DFT results

compound, symmetry, functional, mean atomic volume [Å³/atom]
HfSnO₄, C2/m, RPBE, 14.8